Relaxed structures from a DFT study of these cases:
- H2 adsorbed on AlN(0001), with NH2 on three in four of the top Al atoms and NH3 on the rest, carrying the product of N-H* + Ru(acac)3 → N-Ru(acac)2* + Hacac
- the reaction Ru(acac)2* + H2 → RuH(acac)* + Hacac on AlN(0001), with NH2 on three in four of the top Al atoms and NH3 on the rest, carrying the product of N-H* + Ru(acac)3 → N-Ru(acac)2* + Hacac

They can include metastable forms and reference structures, such as a clean host or a free molecule. Learned potentials proposed many of the starting structures, and made any amorphous part.

A slab (Al48C10H49N60O4Ru, net moment 1 μB), relaxed in r2SCAN+rVV10 with the first 57 atoms held:
172
Lattice="10.7517 0 0 -5.3759 9.3113 0 0 0 32.5" pbc="T T F"
H 1.787 0.009 6
H -0.886 1.552 6
H 1.786 3.095 6
H 7.163 3.113 6
H 4.49 4.656 6
H 1.787 6.216 6
H 7.163 6.199 6
H -0.885 7.759 6
H 1.787 9.303 6
N 7.169 0.002 7.022
N 4.48 1.552 7.023
N 9.854 1.552 7.022
N 1.793 3.106 7.022
N 7.169 3.103 7.022
N -0.896 4.656 7.023
N 4.478 4.656 7.022
N -3.583 6.209 7.023
N 1.793 6.206 7.022
N -0.897 7.76 7.023
N 4.48 7.759 7.023
N -3.583 9.31 7.023
Al 3.621 0.063 7.587
Al 0.896 1.552 7.617
Al 6.199 1.552 7.587
Al 3.62 3.04 7.587
Al -1.755 3.167 7.587
Al 0.823 4.656 7.587
Al 6.272 4.656 7.617
Al -1.755 6.144 7.587
Al 3.62 6.271 7.587
Al 0.896 7.76 7.617
Al 6.199 7.759 7.587
Al 3.621 9.248 7.587
N 3.584 0 9.482
N 8.96 0 9.482
N 0.896 1.552 9.482
N 6.272 1.552 9.482
N -1.792 3.104 9.482
N 3.584 3.104 9.482
N 0.896 4.656 9.482
N 6.272 4.656 9.482
N -1.792 6.208 9.482
N 3.584 6.208 9.482
N -4.48 7.759 9.482
N 0.896 7.759 9.482
Al 1.792 0 10.07
Al 7.168 0 10.07
Al -0.896 1.552 10.07
Al 4.48 1.552 10.07
Al 1.792 3.104 10.07
Al 7.168 3.104 10.07
Al -0.896 4.656 10.07
Al 4.48 4.656 10.07
Al -3.584 6.208 10.07
Al 1.792 6.208 10.07
Al -0.896 7.759 10.07
Al 4.48 7.759 10.07
N 1.786 0.013 11.938
N 4.484 4.655 11.948
N 1.79 6.213 11.944
N 7.167 6.195 11.941
N -0.891 7.763 11.948
N 9.852 1.547 11.956
N 4.488 1.56 11.955
N 1.786 3.106 11.954
N 7.167 3.1 11.958
N -0.887 4.649 11.958
N 4.477 7.762 11.961
N 1.788 9.307 11.957
Al 3.578 0.009 12.54
Al -1.79 6.206 12.542
Al -4.466 7.759 12.535
Al 8.948 0.002 12.58
Al 6.279 1.546 12.586
Al 0.888 1.558 12.58
Al 3.579 3.11 12.562
Al 8.959 3.099 12.574
Al 6.271 4.648 12.58
Al 0.909 4.668 12.58
Al 3.576 6.199 12.559
Al 0.9 7.755 12.586
N 3.565 0.026 14.405
N 3.572 3.11 14.442
N -1.784 6.207 14.411
N 3.581 6.197 14.434
N -4.448 7.754 14.4
N 6.278 1.533 14.489
N 0.876 1.561 14.458
N -1.787 3.102 14.46
N 6.272 4.642 14.46
N 0.918 4.687 14.473
N 0.89 7.751 14.464
N 3.565 9.294 14.483
Al 4.513 7.735 14.934
Al 1.786 0.005 15.044
Al 4.466 1.555 14.991
Al -0.888 4.673 14.978
Al -3.567 6.199 15.043
Al -0.923 7.782 15.013
Al 9.842 1.538 15.1
Al 1.778 3.109 15.074
Al 7.174 3.103 15.105
Al 4.482 4.651 15.071
Al 1.779 9.272 15.129
Al 1.812 6.242 15.151
N 4.689 7.55 16.816
N -1.063 8.033 16.799
N 1.745 0.093 16.906
N 9.778 1.411 16.93
N 4.327 1.711 16.931
N 1.614 3.112 16.93
N 4.496 4.537 16.936
N -0.843 4.582 16.906
N 7.165 6.198 16.904
N 7.27 3.158 16.954
N 1.942 6.306 17.029
H 5.576 7.032 17.04
H 0.492 8.94 17.007
N 1.523 9.093 17.031
H 0.838 0.51 17.131
H 4.332 2.742 17.144
H -0.017 3.972 17.125
H 3.435 1.281 17.216
H -1.716 4.146 17.228
H 7.259 5.241 17.243
H -2.77 6.699 17.244
H 3.883 7.042 17.191
H -1.798 8.604 17.184
H 1.64 2.181 17.332
H 3.7 5.026 17.341
H 4.718 8.447 17.286
H 7.908 2.484 17.362
H 5.306 4.968 17.366
H -0.69 5.44 17.439
H 1.647 5.419 17.436
H -3.636 8.505 17.376
H 7.072 0.647 17.536
H 9.181 0.805 17.475
H 5.07 1.26 17.451
H 6.442 3.232 17.529
H 2.302 3.641 17.453
H -0.689 7.441 17.522
H -0.517 2.053 17.562
Ru 1.802 7.558 18.569
O -0.013 6.556 18.885
O 3.48 8.613 18.907
H 0.602 0.206 19.289
H -2.571 5.735 19.381
H -1.323 4.627 19.95
O 2.263 6.126 19.935
C -0.73 6.677 19.937
C 4.288 8.329 19.867
O 1.205 8.937 20.027
C 10.685 0.082 20.146
C -1.772 5.608 20.119
H -0.575 1.037 20.297
C 3.357 6.111 20.579
C 4.305 7.149 20.608
H 3.838 4.044 20.681
C 0.219 8.813 20.812
C -0.667 7.725 20.856
H -4.842 9.161 21.024
H -2.215 5.639 21.112
H 5.106 1.537 21.19
H 5.122 7.036 21.307
C 3.607 4.859 21.373
H -1.402 7.72 21.649
C 5.391 0.651 21.762
H 2.702 4.577 21.913
H 4.435 4.968 22.07
H 6.333 0.882 22.261
H 4.619 0.45 22.503

A slab (Al48C10H51N60O4Ru, net moment 1 μB), relaxed in r2SCAN+rVV10 with the first 57 atoms held:
174
Lattice="10.7517 0 0 -5.3759 9.3113 0 0 0 32.5" pbc="T T F"
H 1.787 0.009 6
H -0.886 1.552 6
H 1.786 3.095 6
H 7.163 3.113 6
H 4.49 4.656 6
H 1.787 6.216 6
H 7.163 6.199 6
H -0.885 7.759 6
H 1.787 9.303 6
N 7.169 0.002 7.022
N 4.48 1.552 7.023
N 9.854 1.552 7.022
N 1.793 3.106 7.022
N 7.169 3.103 7.022
N -0.896 4.656 7.023
N 4.478 4.656 7.022
N -3.583 6.209 7.023
N 1.793 6.206 7.022
N -0.897 7.76 7.023
N 4.48 7.759 7.023
N -3.583 9.31 7.023
Al 3.621 0.063 7.587
Al 0.896 1.552 7.617
Al 6.199 1.552 7.587
Al 3.62 3.04 7.587
Al -1.755 3.167 7.587
Al 0.823 4.656 7.587
Al 6.272 4.656 7.617
Al -1.755 6.144 7.587
Al 3.62 6.271 7.587
Al 0.896 7.76 7.617
Al 6.199 7.759 7.587
Al 3.621 9.248 7.587
N 3.584 0 9.482
N 8.96 0 9.482
N 0.896 1.552 9.482
N 6.272 1.552 9.482
N -1.792 3.104 9.482
N 3.584 3.104 9.482
N 0.896 4.656 9.482
N 6.272 4.656 9.482
N -1.792 6.208 9.482
N 3.584 6.208 9.482
N -4.48 7.759 9.482
N 0.896 7.759 9.482
Al 1.792 0 10.07
Al 7.168 0 10.07
Al -0.896 1.552 10.07
Al 4.48 1.552 10.07
Al 1.792 3.104 10.07
Al 7.168 3.104 10.07
Al -0.896 4.656 10.07
Al 4.48 4.656 10.07
Al -3.584 6.208 10.07
Al 1.792 6.208 10.07
Al -0.896 7.759 10.07
Al 4.48 7.759 10.07
N 1.786 0.012 11.938
N 4.484 4.655 11.948
N 1.79 6.214 11.944
N 7.167 6.195 11.941
N -0.891 7.763 11.948
N 9.851 1.546 11.956
N 4.488 1.56 11.955
N 1.786 3.106 11.954
N 7.167 3.1 11.958
N -0.887 4.649 11.957
N 4.477 7.761 11.961
N 1.788 9.307 11.957
Al 3.578 0.009 12.54
Al -1.79 6.206 12.542
Al -4.467 7.759 12.536
Al 8.948 0.002 12.58
Al 6.278 1.546 12.586
Al 0.888 1.558 12.579
Al 3.579 3.11 12.562
Al 8.959 3.099 12.574
Al 6.271 4.648 12.58
Al 0.909 4.668 12.58
Al 3.576 6.199 12.56
Al 0.9 7.755 12.586
N 3.565 0.026 14.405
N 3.573 3.11 14.441
N -1.784 6.207 14.41
N 3.58 6.197 14.435
N -4.449 7.754 14.4
N 6.277 1.533 14.489
N 0.876 1.561 14.456
N -1.787 3.103 14.459
N 6.272 4.642 14.46
N 0.917 4.688 14.472
N 0.89 7.75 14.464
N 3.565 9.294 14.483
Al 4.513 7.735 14.936
Al 1.786 0.005 15.045
Al 4.466 1.555 14.992
Al -0.888 4.673 14.978
Al -3.568 6.198 15.042
Al -0.923 7.782 15.012
Al 9.842 1.54 15.097
Al 1.779 3.109 15.071
Al 7.174 3.103 15.104
Al 4.481 4.651 15.072
Al 1.778 9.272 15.127
Al 1.811 6.242 15.154
N 4.691 7.551 16.818
N -1.064 8.029 16.799
N 1.744 0.095 16.906
N 9.779 1.413 16.927
N 4.324 1.71 16.933
N 1.614 3.116 16.923
N 4.498 4.536 16.936
N -0.844 4.583 16.907
N 7.166 6.198 16.904
N 7.27 3.159 16.954
N 1.94 6.307 17.034
H 5.578 7.033 17.04
H 0.488 8.939 17.002
N 1.519 9.092 17.029
H 0.838 0.514 17.13
H 4.332 2.741 17.147
H -0.017 3.975 17.126
H 3.429 1.283 17.216
H -1.717 4.145 17.228
H 7.263 5.242 17.244
H -2.768 6.701 17.238
H 3.887 7.043 17.197
H -1.797 8.601 17.187
H 1.63 2.19 17.335
H 3.703 5.02 17.349
H 4.721 8.448 17.288
H 7.904 2.483 17.364
H 5.309 4.969 17.364
H -0.696 5.442 17.439
H 1.641 5.421 17.439
H -3.636 8.511 17.382
H 7.067 0.647 17.532
H 9.18 0.808 17.471
H 5.063 1.256 17.456
H 6.44 3.235 17.526
H 2.296 3.646 17.45
H -0.686 7.439 17.521
H -0.524 2.06 17.559
Ru 1.802 7.566 18.57
O -0.014 6.56 18.896
O 3.473 8.633 18.893
H 0.547 0.304 19.283
H -2.636 5.872 19.402
H -1.432 4.673 19.872
C -0.738 6.695 19.942
C 4.264 8.39 19.877
H 1.05 3.916 20.019
O 2.266 6.162 19.967
O 1.212 8.945 20.026
C 10.64 0.166 20.145
H 0.838 3.21 20.135
C -1.821 5.665 20.105
H 10.108 1.109 20.296
C 3.341 6.187 20.644
C 4.276 7.237 20.659
C 0.233 8.82 20.822
H 3.704 4.104 20.866
C -0.655 7.736 20.869
H -4.877 9.265 21.021
H -2.233 5.667 21.112
H 5.157 1.552 21.197
H 5.076 7.159 21.383
C 3.573 4.979 21.507
H -1.388 7.735 21.664
C 5.417 0.659 21.773
H 2.692 4.794 22.124
H 4.45 5.086 22.143
H 6.358 0.87 22.283
H 4.634 0.471 22.505

A slab (Al48C10H51N60O4Ru, net moment 1 μB), relaxed in r2SCAN+rVV10 with the first 57 atoms held:
174
Lattice="10.7517 0 0 -5.3759 9.3113 0 0 0 32.5" pbc="T T F"
H 1.787 0.009 6
H -0.886 1.552 6
H 1.786 3.095 6
H 7.163 3.113 6
H 4.49 4.656 6
H 1.787 6.216 6
H 7.163 6.199 6
H -0.885 7.759 6
H 1.787 9.303 6
N 7.169 0.002 7.022
N 4.48 1.552 7.023
N 9.854 1.552 7.022
N 1.793 3.106 7.022
N 7.169 3.103 7.022
N -0.896 4.656 7.023
N 4.478 4.656 7.022
N -3.583 6.209 7.023
N 1.793 6.206 7.022
N -0.897 7.76 7.023
N 4.48 7.759 7.023
N -3.583 9.31 7.023
Al 3.621 0.063 7.587
Al 0.896 1.552 7.617
Al 6.199 1.552 7.587
Al 3.62 3.04 7.587
Al -1.755 3.167 7.587
Al 0.823 4.656 7.587
Al 6.272 4.656 7.617
Al -1.755 6.144 7.587
Al 3.62 6.271 7.587
Al 0.896 7.76 7.617
Al 6.199 7.759 7.587
Al 3.621 9.248 7.587
N 3.584 0 9.482
N 8.96 0 9.482
N 0.896 1.552 9.482
N 6.272 1.552 9.482
N -1.792 3.104 9.482
N 3.584 3.104 9.482
N 0.896 4.656 9.482
N 6.272 4.656 9.482
N -1.792 6.208 9.482
N 3.584 6.208 9.482
N -4.48 7.759 9.482
N 0.896 7.759 9.482
Al 1.792 0 10.07
Al 7.168 0 10.07
Al -0.896 1.552 10.07
Al 4.48 1.552 10.07
Al 1.792 3.104 10.07
Al 7.168 3.104 10.07
Al -0.896 4.656 10.07
Al 4.48 4.656 10.07
Al -3.584 6.208 10.07
Al 1.792 6.208 10.07
Al -0.896 7.759 10.07
Al 4.48 7.759 10.07
N 1.786 0.013 11.938
N 4.484 4.655 11.948
N 1.789 6.213 11.945
N 7.167 6.196 11.941
N -0.891 7.763 11.948
N 9.852 1.547 11.956
N 4.488 1.56 11.955
N 1.786 3.106 11.954
N 7.167 3.1 11.958
N -0.887 4.65 11.958
N 4.477 7.762 11.961
N 1.788 9.307 11.957
Al 3.578 0.009 12.539
Al -1.79 6.206 12.542
Al -4.466 7.759 12.535
Al 8.948 0.002 12.58
Al 6.279 1.546 12.585
Al 0.888 1.558 12.58
Al 3.578 3.11 12.562
Al 8.959 3.099 12.574
Al 6.271 4.648 12.58
Al 0.909 4.668 12.581
Al 3.576 6.199 12.56
Al 0.9 7.755 12.586
N 3.565 0.026 14.403
N 3.572 3.11 14.441
N -1.784 6.207 14.411
N 3.58 6.197 14.435
N -4.448 7.754 14.4
N 6.278 1.534 14.488
N 0.876 1.562 14.458
N -1.787 3.103 14.461
N 6.272 4.642 14.46
N 0.918 4.687 14.474
N 0.891 7.751 14.464
N 3.566 9.294 14.483
Al 4.513 7.736 14.934
Al 1.786 0.005 15.043
Al 4.467 1.555 14.988
Al -0.888 4.674 14.978
Al -3.567 6.198 15.042
Al -0.923 7.782 15.011
Al 9.842 1.539 15.1
Al 1.778 3.11 15.075
Al 7.174 3.103 15.105
Al 4.482 4.651 15.07
Al 1.779 9.272 15.129
Al 1.811 6.243 15.154
N 4.689 7.552 16.816
N -1.064 8.033 16.797
N 1.746 0.092 16.905
N 9.779 1.413 16.93
N 4.327 1.71 16.927
N 1.616 3.114 16.931
N 4.498 4.538 16.935
N -0.844 4.585 16.908
N 7.166 6.199 16.904
N 7.269 3.159 16.955
N 1.937 6.307 17.034
H 5.576 7.034 17.04
H 0.492 8.94 17.005
N 1.522 9.093 17.031
H 0.841 0.511 17.132
H 4.333 2.74 17.143
H -0.017 3.978 17.129
H 3.433 1.283 17.21
H -1.717 4.148 17.229
H 7.262 5.243 17.244
H -2.767 6.7 17.24
H 3.884 7.044 17.193
H -1.799 8.606 17.182
H 1.641 2.185 17.337
H 3.703 5.026 17.343
H 4.718 8.449 17.287
H 7.905 2.484 17.364
H 5.31 4.97 17.362
H -0.695 5.445 17.438
H 1.647 5.419 17.44
H -3.636 8.503 17.373
H 7.069 0.649 17.534
H 9.182 0.807 17.476
H 5.066 1.256 17.45
H 6.44 3.234 17.527
H 2.306 3.642 17.452
H -0.69 7.443 17.522
H -0.513 2.052 17.561
Ru 1.799 7.562 18.573
O -0.021 6.571 18.894
O 3.48 8.613 18.903
H 0.593 0.199 19.277
H -2.636 5.845 19.42
H 2.903 1.332 19.754
H 2.778 2.048 19.916
H -1.399 4.675 19.881
O 2.255 6.136 19.949
C -0.747 6.708 19.938
C 4.275 8.345 19.878
O 1.221 8.937 20.038
C 10.681 0.094 20.139
C -1.81 5.659 20.114
H -0.569 1.057 20.276
C 3.334 6.141 20.618
C 4.275 7.184 20.648
H 4.007 4.132 20.785
C 0.235 8.825 20.826
C -0.675 7.758 20.856
H -4.844 9.184 21.017
H -2.21 5.656 21.127
H 5.341 1.58 21.263
C 3.585 4.904 21.435
H 5.08 7.087 21.364
H -1.412 7.762 21.647
C 5.455 0.642 21.809
H 2.646 4.523 21.834
H 4.289 5.084 22.247
H 6.367 0.727 22.404
H 4.6 0.507 22.469

A slab (Al48C10H49N60O4Ru, net moment 1 μB), relaxed in r2SCAN+rVV10 with the first 57 atoms held:
172
Lattice="10.7517 0 0 -5.3759 9.3113 0 0 0 32.5" pbc="T T F"
H 1.787 0.009 6
H -0.886 1.552 6
H 1.786 3.095 6
H 7.163 3.113 6
H 4.49 4.656 6
H 1.787 6.216 6
H 7.163 6.199 6
H -0.885 7.759 6
H 1.787 9.303 6
N 7.169 0.002 7.022
N 4.48 1.552 7.023
N 9.854 1.552 7.022
N 1.793 3.106 7.022
N 7.169 3.103 7.022
N -0.896 4.656 7.023
N 4.478 4.656 7.022
N -3.583 6.209 7.023
N 1.793 6.206 7.022
N -0.897 7.76 7.023
N 4.48 7.759 7.023
N -3.583 9.31 7.023
Al 3.621 0.063 7.587
Al 0.896 1.552 7.617
Al 6.199 1.552 7.587
Al 3.62 3.04 7.587
Al -1.755 3.167 7.587
Al 0.823 4.656 7.587
Al 6.272 4.656 7.617
Al -1.755 6.144 7.587
Al 3.62 6.271 7.587
Al 0.896 7.76 7.617
Al 6.199 7.759 7.587
Al 3.621 9.248 7.587
N 3.584 0 9.482
N 8.96 0 9.482
N 0.896 1.552 9.482
N 6.272 1.552 9.482
N -1.792 3.104 9.482
N 3.584 3.104 9.482
N 0.896 4.656 9.482
N 6.272 4.656 9.482
N -1.792 6.208 9.482
N 3.584 6.208 9.482
N -4.48 7.759 9.482
N 0.896 7.759 9.482
Al 1.792 0 10.07
Al 7.168 0 10.07
Al -0.896 1.552 10.07
Al 4.48 1.552 10.07
Al 1.792 3.104 10.07
Al 7.168 3.104 10.07
Al -0.896 4.656 10.07
Al 4.48 4.656 10.07
Al -3.584 6.208 10.07
Al 1.792 6.208 10.07
Al -0.896 7.759 10.07
Al 4.48 7.759 10.07
N 1.786 0.013 11.938
N 4.484 4.655 11.948
N 1.79 6.213 11.944
N 7.167 6.195 11.941
N -0.891 7.763 11.948
N 9.852 1.546 11.956
N 4.488 1.56 11.955
N 1.786 3.106 11.954
N 7.167 3.1 11.958
N -0.887 4.649 11.958
N 4.477 7.762 11.961
N 1.788 9.307 11.957
Al 3.578 0.009 12.539
Al -1.79 6.206 12.541
Al -4.466 7.759 12.536
Al 8.948 0.002 12.58
Al 6.279 1.546 12.585
Al 0.888 1.558 12.58
Al 3.579 3.11 12.562
Al 8.959 3.098 12.574
Al 6.271 4.648 12.58
Al 0.909 4.668 12.581
Al 3.576 6.199 12.56
Al 0.9 7.755 12.586
N 3.565 0.026 14.404
N 3.572 3.11 14.441
N -1.784 6.207 14.41
N 3.58 6.197 14.435
N -4.448 7.754 14.4
N 6.278 1.533 14.488
N 0.876 1.562 14.458
N -1.787 3.102 14.46
N 6.272 4.642 14.46
N 0.918 4.687 14.473
N 0.891 7.75 14.464
N 3.566 9.294 14.483
Al 4.513 7.735 14.934
Al 1.786 0.005 15.043
Al 4.466 1.555 14.99
Al -0.888 4.673 14.978
Al -3.567 6.198 15.042
Al -0.923 7.782 15.012
Al 9.842 1.539 15.1
Al 1.779 3.11 15.074
Al 7.174 3.103 15.104
Al 4.482 4.651 15.07
Al 1.779 9.272 15.129
Al 1.812 6.242 15.155
N 4.688 7.552 16.817
N -1.062 8.032 16.798
N 1.747 0.093 16.906
N 9.78 1.413 16.93
N 4.327 1.711 16.931
N 1.615 3.112 16.929
N 4.498 4.536 16.934
N -0.844 4.583 16.905
N 7.165 6.197 16.904
N 7.27 3.158 16.954
N 1.941 6.306 17.034
H 5.575 7.034 17.041
H 0.493 8.941 17.005
N 1.524 9.093 17.031
H 0.841 0.508 17.134
H 4.333 2.742 17.144
H -0.02 3.973 17.125
H 3.435 1.281 17.214
H -1.718 4.147 17.228
H 7.259 5.24 17.241
H -2.768 6.697 17.242
H 3.882 7.045 17.193
H -1.796 8.603 17.185
H 1.644 2.181 17.331
H 3.703 5.024 17.343
H 4.717 8.45 17.286
H 7.91 2.485 17.361
H 5.309 4.968 17.363
H -0.691 5.441 17.436
H 1.645 5.421 17.441
H -3.632 8.504 17.373
H 7.074 0.648 17.535
H 9.183 0.809 17.478
H 5.069 1.258 17.451
H 6.442 3.23 17.529
H 2.301 3.643 17.452
H -0.685 7.442 17.521
H -0.508 2.051 17.56
Ru 1.797 7.562 18.573
O -0.016 6.555 18.885
O 3.474 8.619 18.91
H 0.653 0.144 19.318
H -2.584 5.746 19.377
H -1.339 4.631 19.938
C -0.741 6.681 19.931
C 4.28 8.342 19.875
O 2.25 6.143 19.957
O 1.196 8.938 20.03
C 10.686 0.092 20.142
C -1.783 5.613 20.112
H -0.559 1.064 20.2
C 3.335 6.14 20.616
C 4.289 7.172 20.631
H 3.71 4.054 20.79
C -0.687 7.735 20.843
C 0.199 8.822 20.803
H -2.225 5.641 21.106
H -4.896 9.215 21.065
H 5.099 1.555 21.157
H 5.102 7.067 21.336
C 3.561 4.911 21.453
H -1.431 7.735 21.629
C 5.357 0.667 21.741
H 2.671 4.705 22.049
H 4.428 5.005 22.104
H 6.287 0.89 22.266
H 4.564 0.477 22.461

A slab (Al48C10H49N60O4Ru, net moment 1 μB), relaxed in r2SCAN+rVV10 with the first 57 atoms held:
172
Lattice="10.7517 0 0 -5.3759 9.3113 0 0 0 32.5" pbc="T T F"
H 1.787 0.009 6
H -0.886 1.552 6
H 1.786 3.095 6
H 7.163 3.113 6
H 4.49 4.656 6
H 1.787 6.216 6
H 7.163 6.199 6
H -0.885 7.759 6
H 1.787 9.303 6
N 7.169 0.002 7.022
N 4.48 1.552 7.023
N 9.854 1.552 7.022
N 1.793 3.106 7.022
N 7.169 3.103 7.022
N -0.896 4.656 7.023
N 4.478 4.656 7.022
N -3.583 6.209 7.023
N 1.793 6.206 7.022
N -0.897 7.76 7.023
N 4.48 7.759 7.023
N -3.583 9.31 7.023
Al 3.621 0.063 7.587
Al 0.896 1.552 7.617
Al 6.199 1.552 7.587
Al 3.62 3.04 7.587
Al -1.755 3.167 7.587
Al 0.823 4.656 7.587
Al 6.272 4.656 7.617
Al -1.755 6.144 7.587
Al 3.62 6.271 7.587
Al 0.896 7.76 7.617
Al 6.199 7.759 7.587
Al 3.621 9.248 7.587
N 3.584 0 9.482
N 8.96 0 9.482
N 0.896 1.552 9.482
N 6.272 1.552 9.482
N -1.792 3.104 9.482
N 3.584 3.104 9.482
N 0.896 4.656 9.482
N 6.272 4.656 9.482
N -1.792 6.208 9.482
N 3.584 6.208 9.482
N -4.48 7.759 9.482
N 0.896 7.759 9.482
Al 1.792 0 10.07
Al 7.168 0 10.07
Al -0.896 1.552 10.07
Al 4.48 1.552 10.07
Al 1.792 3.104 10.07
Al 7.168 3.104 10.07
Al -0.896 4.656 10.07
Al 4.48 4.656 10.07
Al -3.584 6.208 10.07
Al 1.792 6.208 10.07
Al -0.896 7.759 10.07
Al 4.48 7.759 10.07
N 1.786 0.013 11.939
N 4.484 4.655 11.948
N 1.79 6.213 11.944
N 7.167 6.195 11.941
N -0.891 7.763 11.948
N 9.852 1.547 11.956
N 4.487 1.56 11.955
N 1.786 3.106 11.954
N 7.167 3.1 11.958
N -0.887 4.649 11.958
N 4.477 7.761 11.961
N 1.788 9.307 11.957
Al 3.578 0.009 12.54
Al -1.79 6.206 12.542
Al -4.466 7.759 12.535
Al 8.948 0.002 12.579
Al 6.278 1.546 12.585
Al 0.888 1.558 12.58
Al 3.578 3.11 12.563
Al 8.959 3.098 12.574
Al 6.271 4.648 12.58
Al 0.909 4.668 12.581
Al 3.576 6.199 12.56
Al 0.9 7.755 12.586
N 3.565 0.026 14.404
N 3.572 3.11 14.442
N -1.784 6.207 14.41
N 3.581 6.197 14.434
N -4.449 7.754 14.4
N 6.277 1.533 14.488
N 0.876 1.562 14.458
N -1.787 3.102 14.46
N 6.272 4.642 14.46
N 0.917 4.687 14.473
N 0.891 7.75 14.464
N 3.565 9.294 14.482
Al 4.513 7.735 14.934
Al 1.786 0.005 15.043
Al 4.466 1.554 14.991
Al -0.889 4.673 14.978
Al -3.567 6.199 15.043
Al -0.923 7.782 15.012
Al 9.842 1.538 15.099
Al 1.778 3.11 15.075
Al 7.174 3.102 15.104
Al 4.482 4.651 15.071
Al 1.779 9.272 15.127
Al 1.812 6.242 15.153
N 4.688 7.554 16.817
N -1.062 8.03 16.799
N 1.747 0.093 16.905
N 9.779 1.407 16.929
N 4.326 1.709 16.931
N 1.613 3.112 16.93
N 4.497 4.537 16.936
N -0.847 4.582 16.905
N 7.165 6.198 16.904
N 7.269 3.159 16.954
N 1.942 6.304 17.032
H 5.575 7.036 17.041
H 0.493 8.94 17.004
N 1.523 9.093 17.029
H 0.84 0.508 17.132
H 4.333 2.74 17.146
H -0.021 3.973 17.126
H 3.432 1.281 17.214
H -1.721 4.145 17.226
H 7.258 5.241 17.242
H -2.769 6.698 17.242
H 3.883 7.046 17.193
H -1.795 8.601 17.189
H 1.638 2.183 17.334
H 3.7 5.022 17.343
H 4.717 8.453 17.283
H 7.902 2.483 17.367
H 5.306 4.973 17.365
H -0.697 5.44 17.437
H 1.645 5.418 17.438
H -3.632 8.505 17.374
H 7.07 0.648 17.534
H 9.174 0.806 17.471
H 5.066 1.255 17.452
H 6.438 3.236 17.525
H 2.299 3.643 17.454
H -0.682 7.44 17.52
H -0.522 2.051 17.563
Ru 1.798 7.559 18.571
O -0.015 6.551 18.886
O 3.478 8.611 18.912
H 0.625 0.166 19.282
H -2.578 5.731 19.378
O 2.255 6.13 19.943
C -0.741 6.683 19.93
C 4.291 8.322 19.866
H -1.326 4.631 19.954
O 1.193 8.944 20.019
C 10.7 0.067 20.136
C -1.779 5.61 20.117
H -0.547 1.032 20.266
C 3.348 6.113 20.588
C 4.305 7.143 20.608
H 3.723 4.025 20.722
C -0.692 7.743 20.836
C 0.192 8.832 20.789
H -4.838 9.151 21.022
H 5.057 1.558 21.121
H -2.224 5.646 21.11
H 5.125 7.026 21.304
C 3.581 4.871 21.402
H -1.437 7.747 21.619
C 5.344 0.686 21.715
H 2.698 4.654 22.004
H 4.455 4.954 22.046
H 6.279 0.936 22.219
H 4.566 0.492 22.45
